{"compound": "TaV3Ir2Co4", "space_group": "Amm2", "method": "PBEsol", "ΔHf [eV per atom]": -0.28}
{"compound": "WNi2Cu", "space_group": "P4/mmm", "method": "WC", "remark": "doubtful: it includes the strain energy of another functional's geometry", "ΔHf [eV per atom]": -0.01}
{"compound": "ordered PtSe1.8Te0.2", "space_group": "Cm, monoclinic", "method": "PET-OMat-S (machine-learned potential)", "remark": "doubtful: it includes the strain energy of another functional's geometry", "ΔHf [eV per atom]": -0.39}
{"compound": "AlGa3Sb4O16", "space_group": "C2, monoclinic", "method": "SevenNet-l3i5 (machine-learned potential)", "ΔHf [eV per atom]": -1.68}
{"compound": "Ba2Pt6SiAs", "space_group": "R-3m, rhombohedral", "method": "PBEsol", "ΔHf [eV per atom]": -0.70}
{"compound": "Sr3SnGe2F18", "space_group": "Immm, orthorhombic", "method": "HSE06", "ΔHf [eV per atom]": -3.21}
{"compound": "AuAlS2", "space_group": "P42/m, tetragonal", "method": "HSE06", "ΔHf [eV per atom]": -0.81}
{"compound": "PtNi4Cu4", "space_group": "I4/mmm, tetragonal", "method": "r²SCAN", "remark": "doubtful: a missing or small moment may come from starting with too little spin, or none", "ΔHf [eV per atom]": 0.01}